Simulation summary

| Crystal | Space group | Functional | Theoretical band-gap energy [eV] |
|---|---|---|---|
| hexagonal LuZn3PAs2 | P-6m2 | PBE0@PBE | 2.14 |